First-principles data

Nb3Au in Pm-3n
functional: DFT (r2SCAN)
Re(ε) at 633 nm: -7.3
imaginary part of the dielectric constant at a wavelength of 633 nm: 32

LaAg2In2 in I4/mmm, tetragonal
functional: DFT (r2SCAN)
imaginary part of the interband dielectric function at 0.5 eV: 35
imaginary part of the interband dielectric function at 0.75 eV: 37
imaginary part of the interband dielectric function at 1 eV: 33
imaginary part of the interband dielectric function at 1.25 eV: 15
imaginary part of the interband dielectric function at 1.5 eV: 19
imaginary part of the interband dielectric function at 2 eV: 11

Rb2TlCrBr6 in P2_1/c, monoclinic
functional: hybrid DFT (HSE06)
theoretical direct band gap: 2.59 eV
theoretical band gap with SOC: 2.49 eV

MgIn4SnS8 in R3m, rhombohedral
functional: DFT (r2SCAN)
density of electronic states at εF: 0.20 per eV per atom

MnIn2O4 in Fd-3m, cubic
functional: hybrid DFT (HSE06)
theoretical band-gap energy: 2.38 eV

TaNb5W6 in Immm, orthorhombic
functional: DFT (r2SCAN)
unscreened free-carrier plasma energy ħω_p: 7.83 eV
lowest principal unscreened plasma frequency: 7.59 eV
lowest plasmon frequency: 14.60 eV
plasmonic figure of merit −ε′/ε″ at 633 nm: 0.26
opaque-surface solar absorptance α_sol: 33 %
visible transmittance T_vis at a film thickness of 10 nm: 23 %

MnPdIrO6 in P-31c, trigonal
functional: r2SCAN+U
bulk resistivity times mean free path along the axis where the product is largest: 165 ×10⁻¹⁶ Ω m²
current spin polarization: 100 %

K2CdUS4 in P2/m, monoclinic
functional: r2SCAN+rVV10
b-axis electron effective mass: 3.1 m_0
electron effective mass me* at 2° to [10−1]: 4.4 m_0
electron effective mass me* at 9° to [101]: 12 m_0